When LaNi₂ (P6/mmm, #191) is calculated with r2SCAN meta-GGA, the shear elastic modulus is 27.3 GPa, the modulus of elasticity in tension is 74.5 GPa, the lateral contraction ratio ν is 0.36, the theoretical density is 7.41 g cm⁻³, the bulk modulus under hydrostatic loading is 90.2 GPa and the universal elastic anisotropy index is 0.17.
We ran r²SCAN+rVV10 on CaLaRh (R3̄m, #166) and found that its shear elastic modulus is 10.5 GPa, its modulus of elasticity in tension is 28.1 GPa, its lateral contraction ratio ν is 0.34, its theoretical density is 4.99 g cm⁻³, its bulk modulus under hydrostatic loading is 26.5 GPa and its universal elastic anisotropy index is 0.93.
We ran r2SCAN meta-GGA on K₂Na₃InO₄ (Pnnm, #58) and found that its shear elastic modulus is 25.0 GPa, its modulus of elasticity in tension is 64.2 GPa, its lateral contraction ratio ν is 0.28, its theoretical density is 3.28 g cm⁻³, its bulk modulus under hydrostatic loading is 48.0 GPa and its universal elastic anisotropy index is 0.24.
When Ti₅RhIr₄ (P4/mmm, #123) is calculated with r2SCAN meta-GGA, the shear elastic modulus is 82.8 GPa, the modulus of elasticity in tension is 222 GPa, the lateral contraction ratio ν is 0.34, the theoretical density is 12.4 g cm⁻³, the bulk modulus under hydrostatic loading is 237 GPa and the universal elastic anisotropy index is 0.32.
When Ni₄RhAl₅ (P4/mmm, #123) is calculated with r2SCAN meta-GGA, the shear elastic modulus is 89.1 GPa, the modulus of elasticity in tension is 230 GPa, the lateral contraction ratio ν is 0.29, the theoretical density is 6.51 g cm⁻³, the bulk modulus under hydrostatic loading is 184 GPa and the universal elastic anisotropy index is 1.3.
We ran r²SCAN+rVV10 on Y₆ScSe₈ (Fm3̄m, #225) and found that its shear elastic modulus is 44.6 GPa, its modulus of elasticity in tension is 112 GPa, its lateral contraction ratio ν is 0.26, its theoretical density is 5.43 g cm⁻³, its bulk modulus under hydrostatic loading is 76.2 GPa and its universal elastic anisotropy index is 1.6.
We ran r2SCAN meta-GGA on ZrCuGe₂ (P4/nmm, #129) and found that its shear elastic modulus is 78.5 GPa, its modulus of elasticity in tension is 195 GPa, its lateral contraction ratio ν is 0.24, its theoretical density is 7.55 g cm⁻³, its bulk modulus under hydrostatic loading is 126 GPa and its universal elastic anisotropy index is 0.29.
When LaYGa (Pnma, #62) is calculated with r2SCAN meta-GGA, the shear elastic modulus is 22.3 GPa, the modulus of elasticity in tension is 58.5 GPa, the lateral contraction ratio ν is 0.31, the theoretical density is 5.66 g cm⁻³, the bulk modulus under hydrostatic loading is 50.7 GPa and the universal elastic anisotropy index is 0.69.